Simulation summary

* orthorhombic Al5P3Se3 [Pmm2]: r2SCAN (remark: without LO-TO splitting) highest Γ-point phonon frequency 460 1/cm
* cubic Fr2AgCmCl6 [Fm-3m]: r2SCAN+rVV10 (remark: without LO-TO splitting) highest Γ-point phonon frequency 296 1/cm
* orthorhombic CuSbF7 [Imma]: r2SCAN (remark: without LO-TO splitting) highest Γ-point phonon frequency 707 1/cm
* orthorhombic barium calcium zinc antimonide (BaCaZnSb2) [Cmc21]: r2SCAN+rVV10 (remark: without LO-TO splitting) highest Γ-point phonon frequency 233 1/cm
* hP12-WB2: r2SCAN (remark: without LO-TO splitting) highest Γ-point phonon frequency 914 1/cm
* monoclinic BiTeSe [C2/m]: r2SCAN+rVV10 (remark: without LO-TO splitting) highest Γ-point phonon frequency 179 1/cm
* Na2AuSb [Cmcm]: r2SCAN+rVV10 (remark: without LO-TO splitting) highest Γ-point phonon frequency 205 1/cm
* monoclinic Zn(O2)F2 [P2/c]: r2SCAN+rVV10 (remark: without LO-TO splitting) highest Γ-point phonon frequency 1615 1/cm
* cubic niobium zinc carbide (Nb4Zn2C) [Fd-3m]: r2SCAN (remark: has imaginary modes; without LO-TO splitting) highest Γ-point phonon frequency 595 1/cm
* cubic manganese indium chromium sulfide (MnInCr4S8) [F-43m]: r2SCAN (remark: without LO-TO splitting) highest Γ-point phonon frequency 369 1/cm
* C6H26As2Mn3N8S6 [P-1]: r2SCAN+rVV10 (remark: without LO-TO splitting) highest Γ-point phonon frequency 3457 1/cm
* monoclinic AgBO2 [Cc]: r2SCAN (remark: without LO-TO splitting) highest Γ-point phonon frequency 1388 1/cm